Task: estimate the LAK on r2SCAN geometries result for an O atom (bonded to 1 In, 2 Ga and 1 Zn; 3.65 Å from the defect) at interstitial H (charge +1; as a hydroxyl; nearest metals Ga at 2.3 Å, Ga at 2.7 Å, Zn at 2.7 Å, In at 2.8 Å and Zn at 3.0 Å) in amorphous InGaZnO4 (cooled at 270 K/ps) (remark: such values missed their lab check; a learned potential made the glass).
Answer: electric quadrupole coupling constant C_Q of the O-17 nucleus 3.07 MHz